Simulation summary

Calculations on In3GaP3Sb [Amm2] with SevenNet-0 (machine-learned potential) yield a bulk modulus of 51 GPa. Calculations on W₃Si₅Ge [C2, No. 5] with PBEsol yield a bulk modulus of 227 GPa. Calculations on Cd₂Hg₂ZnS₅ [I4̄m2, No. 119] with PBEsol yield a bulk modulus of 64 GPa. Calculations on Mg₂Al₃GaS₄Se₄ [P1, No. 1] with PET-OMAD-S (machine-learned potential) yield a bulk modulus of 38 GPa. With MACE-MPA-0 (machine-learned potential), we obtain for Ti2CoNiPt4Al4 [Cm] a bulk modulus of 175 GPa. With SevenNet-0 (machine-learned potential), we obtain for ZrGe2N4 [Cc] a bulk modulus of 108 GPa. Calculations on RuSbS [P2₁, No. 4] with PET-OMAD-S (machine-learned potential) yield a bulk modulus of 136 GPa. With SevenNet-0 (machine-learned potential), we obtain for Hf₄Zr₂CO₂ [C2/m, No. 12] a bulk modulus of 158 GPa. With PET-OMAD-S (machine-learned potential), we obtain for Mg₂Al₃GaGe₂N₈ [Cm, No. 8] a bulk modulus of 162 GPa. With r²SCAN, we obtain for AuCu₂Zn [F222, No. 22] a bulk modulus of 149 GPa. Calculations on Mo₈Rh₄Al₃Ni [I4/mmm, No. 139] with PBEsol yield a bulk modulus of 239 GPa. With PBEsol, we obtain for ordered Sr₂.₅Ca₀.₅Zn₂ [P4/mmm, No. 123] a bulk modulus of 24 GPa. Calculations on Cd₂MgHg₃Zn₂S₈ [C2, No. 5] with PET-OMAD-S (machine-learned potential) yield a bulk modulus of 63 GPa. Calculations on BaLaS₂F [P4/nmm, No. 129] with PBEsol yield a bulk modulus of 55 GPa. Calculations on Y5PdAl4 [P4/mmm] with PET-MAD-S 1.6 (machine-learned potential) yield a bulk modulus of 65 GPa. Calculations on Zr₆Co₃RuSn₆ [P6̄, No. 174] with PET-OMat-S (machine-learned potential) yield a bulk modulus of 112 GPa.